First-principles data

hexagonal lanthanum oxide, substitutional Ti impurity at the La site (Ti_La), charge 0, spin 1/2, about Cs symmetry, nucleus: La with 7 O at 2.34 to 2.73 Å, 3.42 Å from the atom with the most spin, mean of 2 alike by PBEsol on HSE06 geometries (remark: hardly checked against measurements for such a metal; the isotropic part lacks core polarization) -> ¹³⁹La Fermi contact hyperfine coupling 0.54 MHz, lanthanum-139 axial hyperfine parameter b (with A∥ = a + 2b) 0.09 MHz
Si₀.₅Ge₀.₅(100)(2×1) with two Cl per dimer (one on each atom), etch step H(g) → H (on the site's neighbour Si), with the surface's Si-Si parted (the first reaction of H• near the Ge-Si back bond of (*Ge)(*Si)(*SiCl)GeCl), near the site: one Si that starts bonded to Si at 2.35, Si at 2.37, Si at 2.38 and Ge at 2.41 Å, 1.22 nm² cell by transition-state theory on HSE06-D3(BJ)//r2SCAN+rVV10 (remark: this method missed its lab check on barriers; another bond may react more easily; one random arrangement of the alloy; semilocal DFT tends to lower or remove radicals' barriers; the saddle may be that of another motion) -> log10 of the reaction rate per free site in s⁻¹ from the gas phase at 1 Torr and 25 °C 4.1, log10 of the reaction rate per free site in s⁻¹ from the gas phase at 1 Torr and 250 °C 4.6, log10 of the reaction rate per free site in s⁻¹ from the gas phase at 1 Torr and 600 °C 4.9
the reactant complex of the gas-phase protolysis ScCp2Cl + N2H4 → Sc(NH2NH)CpCl + CpH, singlet by PW6B95-D3(BJ)//ωB97X-D3(BJ) (remark: not checked against measurements) -> H(298 K) − ΣH(free reactants, 298 K) -104.2 kJ mol⁻¹
cubic yttrium oxide (space group Ia3̄), substitutional Sc impurity at the Y site (Sc_Y), Y site surrounded by 6 O atoms averaging 2.28 Å away, m_tot(q = 0) = 0 μB, m_tot(q = -1) = 1 μB by r2SCAN (remark: the host also self-traps holes; such values missed their lab check) -> full width at half maximum of the emission band at 0 K for hole capture at charge -1 0.55 eV
amorphous oxide with a metal composition of In:Ga:Zn = 2:1:3, O atom (bonded to 1 In and 4 Zn; 2.81 Å from the defect) at interstitial H (charge -1; as a hydroxyl; nearest metals Zn at 2.3 Å, Zn at 2.4 Å, Zn at 2.5 Å, Zn at 2.6 Å and In at 2.8 Å) by r2SCAN (remark: not checked against measurements; a learned potential made the glass; metals trap two of the electrons, and in HSE06 such forms are almost never as stable as charge +1; includes a lasting rearrangement of the glass; without the cell's charged background, about 0.2 eV higher per unit of positive charge; with the core hole its sign may differ) -> O 1s XPS binding energy shift (initial-state approximation) referenced to the mean of all O sites in the defect-free film 0.16 eV, initial-state O 1s core-level binding energy shift relative to the same atom in the defect-free structure -0.61 eV
the gas-phase addition MoO2(acac)2 + SiH4 → Mo(SiH3O)(acac)2(OH), acac: acetylacetonate by PW6B95-D3(BJ)//ωB97X-D3(BJ) (ωB97X-V for some structures) (remark: not checked against measurements) -> Δ‡H at 298 K (singlet PES, referenced to separated reactants) 117.3 kJ mol⁻¹
luzonite-type Ga₃AlAs₄, substitutional Ca impurity at the Ga site (Ca_Ga), ordered alloy, chemical potentials referenced to the elemental phases by HSE06 (remark: not checked against measurements) -> E_form (E_F at midgap) 0.42 eV, equilibrium charge state for a mid-gap Fermi level -1 e, E_form at the VBM (q = 0) 1.08 eV, E_form at the VBM (q = -1) 1.26 eV
a shorted capacitor of polar (Pca21) Hf0.5Zr0.5O2 (001) between TaC(110) electrodes, 8 cation planes thick, ordered alloy, rock-salt TaC strained to fit the film, abrupt single-domain model, polarization counted from cubic fluorite by PBEsol on r2SCAN+rVV10 geometries (remark: the same calculation in r2SCAN+rVV10 missed its lab check; includes any change in the interface's bonding) -> ΔΦ_B for electrons (P away from electrode − P toward electrode) 1.13 eV
H-decorated Au_Si near the (001) Si–Si₄O₅N₂ interface, at a depth of 3.4 Å in the Si from interface 1 by HSE06 (remark: one site in one model; one charge is only metastable; not checked against measurements) -> -1/-2 CTL with respect to the VBM of Si 1.22 eV
pre-reaction complex of the gas-phase ligand exchange Ga(C₂H₅)₃ + SiCl(CH₃)₃ → Ga(C₂H₅)₂Cl + Si(CH₂CH₃)(CH₃)₃, multiplicity: singlet by ωB97M-V//ωB97X-D3(BJ) (remark: not checked against measurements) -> H(298 K) − ΣH(free reactants, 298 K) -31.4 kJ mol⁻¹
rutile tin dioxide (space group P4₂/mnm), substitutional Au impurity at the Sn site (Au_Sn), lowest-energy configuration for each charge state by DD-r2SCAN (remark: the supercell may bias an open shell's anisotropy; not checked against measurements) -> lowest eigenvalue of the elastic dipole tensor in charge state 0 (positive for lattice expansion) -4.4 eV, intermediate principal elastic dipole component, charge 0 (sign convention: positive = expansive) -1.3 eV, largest principal value of the elastic dipole tensor in charge state 0 (positive for lattice expansion) 6.3 eV
α-Al2O3 (space group R-3c), N on O's site next to a vacancy of O, net spin 0 μB at charge +3 and 1 μB at charge +2, in a metastable form at charge +2 by HISS (remark: it has rearranged away from the named sites; a lower electronic state was found; other motions may carry the capture; the carrier moves to other atoms on the way, and a lower barrier may exist; one vibration describes it poorly; such barriers missed their lab check, and real ones can be far lower) -> Marcus activation energy for electron capture by the defect in charge state +3 0.73 eV